r2SCAN gives RhNiSrP<sub>2</sub> in I-4m2, No. 119 a ratio of absorption cross-section to particle volume for a small sphere suspended in water at wavelengths of 400 to 700 nm of 26 μm²/μm³ and a ratio of absorption cross-section to particle volume for a small sphere suspended in water at wavelengths of 700 to 1350 nm of 9.2 μm²/μm³.